Computed values

With PBEsol, we obtain for VSiC2 in P3m1 a formation energy of 0.1 eV per atom.
Calculations on tetragonal NiCu3 in #139 (under uniaxial strain of -2% in the [100] direction) with r2SCAN yield a volume of 11 Å³ per atom.
Calculations on tetragonal HgPtSeTe in #123 with PET-OMAD-S (machine-learned potential) yield a bulk modulus of 102 GPa.
Calculations on tetragonal ordered Ba0.8Ca0.2O in #139 (biaxially strained by +0.8% in the (100) plane) with PET-OMat-S+D3(BJ) (machine-learned potential) yield a volume of 20 Å³ per atom.
Calculations on orthorhombic ordered Sn0.5Ge0.5Te in #74 with PBEsol yield a density of 6.515 g/cm³, a mean distance to the nearest neighbour of 3.015 Å, a lattice constant a of 8.628 Å, a lattice constant b of 12.21 Å and a lattice constant c of 8.642 Å.
Calculations on rhombohedral InSc6N7 in #166 (under uniaxial strain of +2.25% in the [11-20] direction) with PBE yield a volume of 12 Å³ per atom.
Calculations on cubic PtAg3 in #221 with PW91 yield a density of states within about 0.2 eV of the Fermi level of 0.281 states/eV per atom and a mean Fermi velocity of 8.600 10⁵ m/s.
With r2SCAN+rVV10, we obtain for trigonal ReSnS2Se2 in #156 (under uniaxial strain of -3% in the [11-20] direction) (remark: doubtful: it includes the strain energy of another functional's geometry) an energy relative to the unstrained cell of 6.682 meV/atom.
Calculations on monoclinic Al4In2P3As3 in #8 with SCAN (remark: doubtful: it includes the strain energy of another functional's geometry) yield a formation energy of -0.6 eV per atom.
With PBEsol, we obtain for orthorhombic Ti3NbO8 in #25 (biaxially strained by +4.5% in the (100) plane) a density of states within about 0.4 eV of the Fermi level of 0.505 states/eV per atom, an energy relative to the unstrained cell of 40.59 meV/atom and a mean in-plane stress, positive in tension of 7.988 GPa.
With r2SCAN+D3(BJ), we obtain for ScAlN2 in P4/mmm (+1.6% biaxial strain in the (100) plane) a calculated smallest direct gap of 1.057 eV.
With LAK, we obtain for hexagonal RuGe in #194 a formation energy of 0.2 eV per atom.